Computed values

Task: estimate the HSE06 with spin–orbit coupling result for ZnSe0.875Te0.125/Zn0.5625Cd0.4375S0.9375Te0.0625 on GaAs(001).
Answer: band offset CBM(Zn0.5625Cd0.4375S0.9375Te0.0625) − CBM(ZnSe0.875Te0.125) -0.370 eV, band offset VBM(ZnSe0.875Te0.125) − VBM(Zn0.5625Cd0.4375S0.9375Te0.0625) 0.529 eV, calculated band gap Eg of ZnSe0.875Te0.125 2.072 eV and calculated band gap Eg of Zn0.5625Cd0.4375S0.9375Te0.0625 2.230 eV

Q: What does r²SCAN give for crystalline Mo3WN4 on a-ZrO2, interfacial oxygen 7 nm⁻² (remark: a learned potential made the glass)?
A: The vacuum work function of the electrode cleaved from the insulator is 6.176 eV.

Q: What does r2SCAN+rVV10 with HSE06 band edges give for Fd-3m Bi2Sn2O7(110) on Pm-3m LaAlO3(110)?
A: The band offset VBM(Bi2Sn2O7) − VBM(LaAlO3) is -0.67 eV.

Task: estimate the r²SCAN result for crystalline TaTi on a-Al2O3 (remark: a learned potential made the glass).
Answer: vacuum work function of the electrode cleaved from the insulator 4.364 eV and work of separation W_sep without relaxation 4.236 J/m²

Q: What does r2SCAN+rVV10 with HSE06 band edges give for the Ir(100) (Fm-3m)/LiF(100) (Fm-3m) interface (remark: this method failed a lab check: a barrier's change between two metals on one substrate)?
A: The electron injection barrier is 6.54 eV and the hole injection barrier is 5.31 eV.

Q: What does r2SCAN+rVV10 with HSE06 band edges give for AgGaSe2(110) (I-42d) covered by MgSiAs2(110) (I-42d) (remark: not checked against measurements)?
A: The band offset VBM(MgSiAs2) − VBM(AgGaSe2) is 0.19 eV and the band offset CBM(MgSiAs2) − CBM(AgGaSe2) is 0.55 eV.

Task: estimate the r2SCAN+rVV10 with HSE06 band edges result for the YPt2(110) (Fd-3m)/ZnSiN2(010) (Pna21) interface (remark: this method failed a lab check: a barrier's change between two metals on one substrate).
Answer: electron injection barrier 2.37 eV and hole injection barrier 2.50 eV

Q: What does HSE06 give for Pt in place of Ti at the interface of TiSi(101) on Si(001) (1.69×10¹⁴ per cm²) (remark: another sort of site lies lower; a lone dopant may differ; an idealized interface; the same calculation in r2SCAN failed its lab check)?
A: The Schottky barrier height for electrons, φBn is 0.60 eV and the hole Schottky barrier height is 0.56 eV.